Computed values

[GGA-PBE] ordered Ge0.5Si0.5O2 (P63mc): unit cell dimension a = 5.463 Å, c lattice constant = 8.915 Å, density ρ = 2.374 g/cm^3, mean NN distance = 1.635 Å
[r²SCAN] ZrMoSi4 (P2): unit cell dimension a = 4.816 Å, b = 6.623 Å, c lattice constant = 8.379 Å, density ρ = 5.583 g/cm^3, mean NN distance = 2.564 Å, interaxial angle β in the conventional cell = 90.82 degrees